Computed values

We ran vdW-DF-cx on LaFBr2 (R3m) and found that its hole mass (harmonic mean over directions) is 0.885 m_e.

When La3In4Ge2 (C2/m) (+3% (001) biaxial strain) is calculated with PET-OMAD-S (machine-learned potential), the volume is 28 Å³/atom.

We ran r2SCAN+D3(BJ) on HfPt2Se6 (C2/m) (lattice fixed to that of TiPt2Se6) and found that its calculated smallest direct gap is 0.638 eV.

When Fe3Pt4Al (Pmmm) is calculated with DFT (LDA), the volume is 13 Å³/atom.